Task: estimate the LDA result for Tl3Mg (P63/mmc) (remark: doubtful).
Answer: density of states within about 0.2 eV of the Fermi energy 0.445 states/eV per atom